Q: What does DFT-r2SCAN give for an ordered alloy with B on 1 of 8 Al sites in aluminum nitride (AlN) (P6_3mc) (WZ structure, P3m1 Al7BN8 cell, charge state q = 0, tension ∥ [0001], other σ_ij = 0) (remark: the structure may change to another form before the highest stress)?
A: The E_strain at tensile strain ε = 19.1% is 249.2 meV atom⁻¹, the E_strain at tensile strain ε = 20.3% is 274.3 meV atom⁻¹ and the E_strain at tensile strain ε = 21.6% is 298.0 meV atom⁻¹.

Task: estimate the DFT-r2SCAN result for silica (SiO2) (P4_12_12) (low cristobalite, [001] uniaxial tensile loading, transverse and shear stresses relaxed) (remark: past the first instability in r2SCAN).
Answer: E_strain at tensile strain ε = 30% 271.0 meV atom⁻¹, E_strain at tensile strain ε = 32.5% 334.0 meV atom⁻¹, E_strain at tensile strain ε = 35% 404.9 meV atom⁻¹, E_strain at tensile strain ε = 37.5% 482.8 meV atom⁻¹, E_strain at tensile strain ε = 40% 568.5 meV atom⁻¹ and E_strain at tensile strain ε = 42.5% 661.7 meV atom⁻¹

Q: What does DFT-r2SCAN give for silicon (Si) (P6_3/mmc) (hexagonal-diamond structure, in tension along [0001], other stresses relaxed)?
A: The E_strain at tensile strain ε = 15% is 235.2 meV atom⁻¹, the E_strain at tensile strain ε = 17.5% is 300.2 meV atom⁻¹, the E_strain at tensile strain ε = 20% is 365.4 meV atom⁻¹ and the E_strain at tensile strain ε = 22.5% is 428.7 meV atom⁻¹.

Q: What does DFT-r2SCAN give for SiC (F-43m) (in biaxial tension in (111), equal strains in the plane, free along its normal)?
A: The E_strain at 24% biaxial strain is 1260.7 meV atom⁻¹ and the E_strain at 26% biaxial strain is 1406.0 meV atom⁻¹.

Task: estimate the DFT-r2SCAN result for strontium fluoride (SrF2) (Fm-3m) (fluorite lattice, pulled along [100], free to deform laterally and in shear) (remark: past the first instability in r2SCAN).
Answer: E_strain at tensile strain ε = 32.5% 483.6 meV atom⁻¹, E_strain at tensile strain ε = 35% 554.8 meV atom⁻¹, E_strain at tensile strain ε = 37.5% 629.3 meV atom⁻¹, E_strain at tensile strain ε = 40% 706.7 meV atom⁻¹, E_strain at tensile strain ε = 42.5% 786.8 meV atom⁻¹ and E_strain at tensile strain ε = 45% 869.0 meV atom⁻¹

Task: estimate the DFT-PBEsol result for trinickel aluminide (Ni3Al) (Pm-3m) (L1₂, (111) plane, [-1-12] shear direction, other stresses zero).
Answer: strain energy at 1.4% shear strain 0.5 meV atom⁻¹, strain energy at 3.5% shear strain 2.9 meV atom⁻¹, strain energy at 7% shear strain 12.1 meV atom⁻¹, strain energy at 10.5% shear strain 28.4 meV atom⁻¹ and strain energy at 14% shear strain 51.8 meV atom⁻¹

Q: What does DFT-r2SCAN give for an ordered alloy with Ga on 1 of 16 Mo sites in molybdenum (Mo) (Im-3m) (charge-neutral Mo15Ga cell with Pm-3m symmetry, uniaxial tensile loading along [100], all other stress components relaxed to zero)?
A: The E_strain at tensile strain ε = 15% is 245.9 meV atom⁻¹ and the E_strain at tensile strain ε = 17.5% is 298.9 meV atom⁻¹.

Task: estimate the DFT-r2SCAN result for hafnium oxide (HfO2) (Pca2_1) (polar orthorhombic phase (b < c < a), resolved shear on (001) in [010], other stresses zero).
Answer: strain energy at 1.4% shear strain 0.7 meV atom⁻¹, strain energy at 3.5% shear strain 4.2 meV atom⁻¹, strain energy at 7% shear strain 16.6 meV atom⁻¹, strain energy at 8.8% shear strain 25.7 meV atom⁻¹, strain energy at 10.5% shear strain 36.3 meV atom⁻¹ and strain energy at 10.9% shear strain 39.1 meV atom⁻¹

Q: What does DFT-r2SCAN give for calcium oxide (CaO) (Fm-3m) (sheared along [1-10] on (110), cell otherwise free to relax)?
A: The strain energy at 1.4% shear strain is 0.7 meV atom⁻¹, the strain energy at 3.5% shear strain is 4.5 meV atom⁻¹, the strain energy at 7% shear strain is 17.5 meV atom⁻¹ and the strain energy at 10.5% shear strain is 38.1 meV atom⁻¹.

Task: estimate the DFT-r2SCAN result for tungsten (W) (Pm-3n) (A15-type structure, tensile axis [110], uniaxial stress state) (remark: past the first instability in r2SCAN).
Answer: E_strain at tensile strain ε = 17.5% 355.9 meV atom⁻¹, E_strain at tensile strain ε = 20% 437.6 meV atom⁻¹, E_strain at tensile strain ε = 22.5% 518.6 meV atom⁻¹ and E_strain at tensile strain ε = 25% 597.3 meV atom⁻¹

Task: estimate the DFT-r2SCAN result for titanium dioxide (TiO2) (P4_2/mnm) (rutile-type, [110] uniaxial tension, all other stress components relaxed) (remark: past the first instability in r2SCAN).
Answer: E_strain at tensile strain ε = 1% 1.4 meV atom⁻¹, E_strain at tensile strain ε = 2.5% 8.2 meV atom⁻¹, E_strain at tensile strain ε = 5% 30.5 meV atom⁻¹, E_strain at tensile strain ε = 7.5% 63.8 meV atom⁻¹, E_strain at tensile strain ε = 10% 105.0 meV atom⁻¹ and E_strain at tensile strain ε = 12.5% 150.9 meV atom⁻¹

Q: What does DFT-r2SCAN give for ZnCu (Pm-3m) ([111] tensile deformation with full transverse and shear relaxation) (remark: past the first instability in r2SCAN)?
A: The E_strain at tensile strain ε = 20% is 178.8 meV atom⁻¹.

Task: estimate the DFT-r2SCAN result for CoSi2 (Fm-3m) (fluorite-type structure, in tension along [211], other stresses relaxed).
Answer: E_strain at tensile strain ε = 1% 0.8 meV atom⁻¹, E_strain at tensile strain ε = 2.5% 4.9 meV atom⁻¹, E_strain at tensile strain ε = 5% 19.1 meV atom⁻¹ and E_strain at tensile strain ε = 7.5% 40.6 meV atom⁻¹

Q: What does DFT-r2SCAN give for niobium nitride (NbN) (Fm-3m) ([100] compression with full transverse and shear relaxation) (remark: in r2SCAN the structure is unstable, or nearly so, even before it's strained)?
A: The elastic strain energy per atom under a compressive strain of 0.8% is 1.5 meV atom⁻¹, the elastic strain energy per atom under a compressive strain of 2% is 9.4 meV atom⁻¹, the elastic strain energy per atom under a compressive strain of 4% is 39.6 meV atom⁻¹, the elastic strain energy per atom under a compressive strain of 6% is 97.0 meV atom⁻¹, the elastic strain energy per atom under a compressive strain of 8% is 187.8 meV atom⁻¹ and the elastic strain energy per atom under a compressive strain of 10% is 319.4 meV atom⁻¹.